At the rVV10 level, InSbTe₃ (R3m, no. 160) ([11̄00]–[0001] shear strain: +1.5%) shows a D(E) averaged from about 0.2 eV below to about 0.2 eV above EF of 0.165 states/eV per atom, a ΔE vs. the undeformed cell of 0.048 meV atom⁻¹ and a shear stress σs of 0.035 GPa.
At the HSE06 level, LaNiCuSi (P6₃mc, no. 186) shows a D(E) averaged from about 0.2 eV below to about 0.2 eV above EF of 0.501 states/eV per atom.
At the PBEsol level, Sc5SbAs4 (Immm) shows a D(E) averaged from about 0.2 eV below to about 0.2 eV above EF of 0.165 states/eV per atom.
According to HSE06, Ti₄Zn₃ (P6/mmm, no. 191) has a D(E) averaged from about 0.2 eV below to about 0.2 eV above EF of 0.914 states/eV per atom.
According to r2SCAN, 1T-tantalum disulfide (+1.2% axial strain in the [112̄0] direction) has a D(E) averaged from about 0.2 eV below to about 0.2 eV above EF of 0.521 states/eV per atom and an average vF of 5.192 10⁵ m/s.
At the HISS level, Sc₂Cu₂Zn (Immm, no. 71) shows a D(E) averaged from about 0.2 eV below to about 0.2 eV above EF of 0.491 states/eV per atom.
At the HSE06 level, ScTiP (P4/nmm, no. 129) shows a D(E) averaged from about 0.2 eV below to about 0.2 eV above EF of 0.664 states/eV per atom.
At the HISS+SOC level, SrMgAg2In2 (P-3m1) (+1.5% shear strain between [1-100] and [0001]) shows a D(E) averaged from about 0.2 eV below to about 0.2 eV above EF of 0.354 states/eV per atom, a ΔE vs. the undeformed cell of 0.303 meV atom⁻¹ and a shear stress σs of 0.254 GPa.
According to HSE06, Sn₂PbSi (P6̄m2, no. 187) (-1% axial strain in the [0001] direction) has a D(E) averaged from about 0.2 eV below to about 0.2 eV above EF of 0.132 states/eV per atom, a ΔE vs. the undeformed cell of 0.941 meV atom⁻¹ and a uniaxial tensile stress (negative in compression) of -0.952 GPa.
According to r2SCAN, Cu3O (P-31m) (at 6 GPa) has a D(E) averaged from about 0.2 eV below to about 0.2 eV above EF of 0.203 states/eV per atom.
At the optB86b-vdW level, Ti₂GaN (R3̄m, no. 166) shows a D(E) averaged from about 0.2 eV below to about 0.2 eV above EF of 0.428 states/eV per atom and an average vF of 3.267 10⁵ m/s.
According to HSE06, Cu3MoAs2 (P-4m2) has a D(E) averaged from about 0.2 eV below to about 0.2 eV above EF of 0.200 states/eV per atom, a modulus of rigidity (Hill average) of 39.37 GPa, an isotropic Young's modulus in the Voigt–Reuss–Hill (VRH) scheme of 107.2 GPa, a second-order elastic constant C11 of 176.8 GPa, a second-order elastic constant C12 of 89.68 GPa and a second-order elastic constant C13 of 98.46 GPa.
At the HSE06 level, ZrGaAl₂ (I4/mmm, no. 139) (under 5 GPa pressure) shows a D(E) averaged from about 0.2 eV below to about 0.2 eV above EF of 0.251 states/eV per atom and an average vF of 8.120 10⁵ m/s.
According to r2SCAN, ZrAuSn₂ (P4/mmm, no. 123) (in the ZrAuGe₂ lattice) has a D(E) averaged from about 0.2 eV below to about 0.2 eV above EF of 0.446 states/eV per atom.
According to MS-B86bl, Ni4N (Pm-3m) (remark: doubtful: the cells may be in different spin or electronic states, so their differences needn't come from the stated change) has a D(E) averaged from about 0.2 eV below to about 0.2 eV above EF of 1.403 states/eV per atom, a spin polarization around the Fermi energy of -55.51 % and a maximum spin magnetic moment on a single atom of 0.845 μB.
According to HSE06, Y₂ZrN₃ (P3̄m1, no. 164) (under 16 GPa pressure) has a D(E) averaged from about 0.2 eV below to about 0.2 eV above EF of 0.152 states/eV per atom.
According to HSE12s, LaCo₂GeSi (I4mm, no. 107) has a D(E) averaged from about 0.2 eV below to about 0.2 eV above EF of 0.271 states/eV per atom.
According to HISS, CdIr2Sn2 (P-3m1) (+3% biaxial strain in the (0001) plane, other dimensions held) has a D(E) averaged from about 0.2 eV below to about 0.2 eV above EF of 0.326 states/eV per atom, a ΔE vs. the undeformed cell of 33.95 meV atom⁻¹ and an average in-plane normal stress (+ tensile, − compressive) of 8.708 GPa.
At the PBEsol level, VCrPt4 (Pmmm) (+3% uniaxial strain along [010], other dimensions held) shows a D(E) averaged from about 0.2 eV below to about 0.2 eV above EF of 0.782 states/eV per atom, a spin polarization around the Fermi energy of 10.67 %, a maximum spin magnetic moment on a single atom of 1.159 μB, a ΔE vs. the undeformed cell of 15.09 meV atom⁻¹ and a uniaxial tensile stress (negative in compression) of 11.03 GPa.
According to rev-vdW-DF2, Sc₂BiSe (R3̄m, no. 166) (in the In₂BiSe lattice) has a D(E) averaged from about 0.2 eV below to about 0.2 eV above EF of 0.721 states/eV per atom and an average vF of 3.253 10⁵ m/s.
At the PBEsol level, B2 RhGa (Pm3̄m, no. 221) shows a D(E) averaged from about 0.2 eV below to about 0.2 eV above EF of 0.421 states/eV per atom and an average vF of 4.711 10⁵ m/s.
At the rev-vdW-DF2 level, Ru₅Al (P6̄2m, no. 189) shows a D(E) averaged from about 0.2 eV below to about 0.2 eV above EF of 1.240 states/eV per atom.
At the LDA level, Nb2V2CN3 (Pm) shows a D(E) averaged from about 0.2 eV below to about 0.2 eV above EF of 0.537 states/eV per atom.
According to optB88-vdW, Zr₄Ag₃In (P4/mmm, no. 123) has a D(E) averaged from about 0.2 eV below to about 0.2 eV above EF of 0.990 states/eV per atom.